Calculated properties

Ca3CoMnO6 [R-3c] by PBEsol+DMFT → largest lasting moment of a d shell in the paramagnet 2.926 μB, largest instantaneous moment of a d shell 3.113 μB
ordered Cd0.25Zn0.75S0.75Te0.25 [R3m, No. 160] by DD-r2SCANH → theoretical widest gap near the Fermi level 2.383 eV, theoretical gap between filled and empty levels 2.383 eV
ordered Mg0.5Cd0.5CuO2 [Cmmm, No. 65] by DFT (PBEsol) (remark: doubtful: the cell and its end members may not have kept one structure) → energy of mixing from MgCd3O4 and MgCu3O4 in the Cmmm structure 26.39 meV/atom
Nb2Mo3 [R-3m], (0001) surface, 9.2 Å film by rMS-RPBEl → density of states within about 0.2 eV of the Fermi level 0.996 states/eV per atom